[r2SCAN+rVV10] bcc Cs(110) with a bcc Ta(110) overlayer: work of separation W_sep = 1.03 J/m^2, shortest interfacial contact distance = 3.55 angstrom, contact potential Vc = 2.95 eV
[r2SCAN+rVV10] rhombohedral CsGeI3(11-20) with a cubic BaZrO3(100) overlayer, coincidence cell 2: work of separation W_sep = 0.223 J/m^2, shortest interfacial contact distance = 3.14 angstrom, dipole-induced potential shift at the interface = 0.769 eV
[r2SCAN+rVV10] hexagonal Ru(0001) with a tetragonal TiAl(101) overlayer: work of separation W_sep = 5.02 J/m^2, shortest interfacial contact distance = 2.36 angstrom, contact potential Vc = -0.720 eV
[r2SCAN+rVV10] I41/amd TiO2(101) on F-43m BP(110): work of separation W_sep = 0.881 J/m^2, shortest interfacial contact distance = 1.47 angstrom, dipole-induced potential shift at the interface = -0.412 eV